DFT results

Q: What does harmonic transition-state theory on rev-vdW-DF2 give for the surface reaction CH3C(N)(O)N_ads → CH3C(N)N_ads + O_ads on single-crystal Cu(111) (remark: this method missed its lab check on barriers)?
A: The log10(k_f/s⁻¹) at 200 °C is 11.6, the log10(k_f/s⁻¹) at 300 °C is 11.9, the log10(k_f/s⁻¹) at 400 °C is 12.1 and the log10 k_b (s⁻¹ per site, unit coverages) at 300 °C is 0.5.

Task: estimate the CCSD(T)//ωB97X-D3(BJ) result for gaseous GaMe(OH)2 (name: dihydroxo(methyl)gallium) (remark: not checked against measurements).
Answer: vertical IP 11.17 eV, adiabatic IP 10.07 eV, electron affinity (adiabatic) 0.15 eV and anion vertical electron detachment energy (VEDE) 1.18 eV

Task: estimate the transition-state theory on rev-vdW-DF2//r2SCAN+rVV10 result for the reaction [C5H7O2]* + HfCp(NMe2)3 → NMe2* + [C5H7O2]Hf(C5H5)(NMe2)2 (HfCp(NMe2)3 = (cyclopentadienyl)tris(dimethylamido)hafnium) at a full inhibitor layer of acetylacetone (enol) (bound by Hacac + NH2* → C5H7O2* + NH3; 3.4 per nm²) on amorphous Si3N4 with 4.3 NH2 and 4.3 NH per nm² (1.16 nm² cell, gas at 10 Pa) (remark: not checked against measurements; a structure isn't fully relaxed; from a constrained structure, not a true saddle; its edge-sharing tetrahedra may be unusually reactive; one patch of a glass that a learned potential made; other bonds change too; the final products' energy is unknown; the slab has a lower form; with estimated vibrations).
Answer: log₁₀ of the net reaction rate per surface site (s⁻¹) at 150 °C, side reactions ignored -61.6, log₁₀ of the net reaction rate per surface site (s⁻¹) at 250 °C, side reactions ignored -50.6 and log₁₀ of the net reaction rate per surface site (s⁻¹) at 350 °C, side reactions ignored -43.2

Q: What does r2SCAN+rVV10 give for a neutral Ga atom on Al's site in clean (0001) surface of AlN with aluminum adatoms in a 2×2 pattern (1.00 nm² cell) (remark: its k-points omit Γ, so the gap may be too wide)?
A: The highest occupied level of the slab (with Ga in the top atomic layer (a threefold site), relative to vacuum) is -4.50 eV, the lowest unoccupied level of the slab (with Ga in the top atomic layer (a threefold site), relative to vacuum) is -3.32 eV, the highest occupied level of the slab (with Ga in the third atomic layer, relative to vacuum) is -4.50 eV and the lowest unoccupied level of the slab (with Ga in the third atomic layer, relative to vacuum) is -3.02 eV.

Q: What does LAK on r2SCAN geometries give for an O atom (bonded to 2 Ga and 1 Zn; to 1 In, 2 Ga and 1 Zn without the defect; 2.85 Å from the defect) at interstitial H (charge -1; as a hydroxyl; nearest metals Ga at 2.4 Å, Zn at 2.5 Å, In at 3.1 Å, Ga at 3.4 Å and Zn at 3.7 Å) in amorphous indium gallium zinc oxide with an atomic ratio of In:Ga:Zn = 1:3:2 (remark: such values missed their lab check; a learned potential made the glass; it may ionize in a larger cell; metals trap two of the electrons, and in HSE06 such forms are almost never as stable as charge +1)?
A: The C_Q (e²qQ/h) of ¹⁷O is 4.20 MHz.

Task: estimate the HSE06 result for an adatom of C on free-standing monolayer 1T-HfS2 (remark: the same atoms are lower as another defect; such values missed their lab check).
Answer: E(+2/+1) - E_VBM 0.46 eV, E_CBM - E(+2/+1) 1.72 eV, CTL (+2/+1) w.r.t. vacuum -6.60 eV, E(+1/0) - E_VBM 0.98 eV, donor ionization energy (+1/0) 1.20 eV and CTL (+1/0) w.r.t. vacuum -6.08 eV

Q: What does binary-encounter-Bethe (BEB) theory on Hartree-Fock orbitals with an ωB97M-V threshold give for gaseous Cr(CO)6 (name: hexacarbonylchromium) (remark: not checked against measurements; its ionization threshold is unsure; Hartree-Fock's electronic state may differ from DFT's)?
A: The total EI cross section (70 eV) is 17.9 Å², the total EI cross section (100 eV) is 18.6 Å², the total EI cross section (200 eV) is 16.4 Å², the total EI cross section (500 eV) is 10.5 Å² and the total EI cross section (1000 eV) is 6.57 Å².

Task: estimate the transition-state theory on r2SCAN+rVV10 result for the reaction [C5H7O2]* + Mo(CO)6 → [C5H7O2]Mo(CO)5* + CO at a full inhibitor layer of acetylacetone (enol) (bound by Hacac + OH* → C5H7O2* + H2O; 3.6 per nm²) on amorphous Al2O3 with 7.2×10¹⁴ OH/cm² (1.11 nm² cell, gas at 10 Pa) (remark: not checked against measurements; one patch of a glass that a learned potential made; the slab has a lower form; with estimated vibrations).
Answer: log₁₀ of the net reaction rate per surface site (s⁻¹) at 150 °C, side reactions ignored -9.7, log₁₀ of the net reaction rate per surface site (s⁻¹) at 250 °C, side reactions ignored -7.8 and log₁₀ of the net reaction rate per surface site (s⁻¹) at 350 °C, side reactions ignored -6.5